DFT results

1. Tl2AuCrF6 (Fm-3m): DFT-r2SCAN magnetic polarization (J = μ_0M) from r2SCAN 0.00 T
2. Lu4Os7Ge6 (Im-3m): DFT-PBE mean atomic volume 16.8 Å³/atom